crystal	space group	case	theory	remark	result
Y3Al5O12 garnet	-	Fe-on-Al substitution (Fe_Al), Wyckoff position 24d, coordinated by 4 O at an average distance of 1.77 Å	DFT (r2SCAN)	-	local moment on the Fe atom (charge +3, in its PAW sphere) 1.39 μB; local moment on the Fe atom (charge +2, in its PAW sphere) 2.39 μB; local moment on the Fe atom (charge +1, in its PAW sphere) 3.22 μB; local moment on the Fe atom (charge 0, in its PAW sphere) 3.98 μB; local moment on the Fe atom (charge -1, in its PAW sphere) 3.52 μB; local moment on the Fe atom (charge -2, in its PAW sphere) 3.00 μB
2H-molybdenum(IV) selenide	#194	Fe in an interstitial position (Fe_i)	r2SCAN+rVV10	a lower state may be missing	local moment on the Fe atom (charge 0, in its PAW sphere) 2.10 μB; local moment on the Fe atom (charge -1, in its PAW sphere) 1.96 μB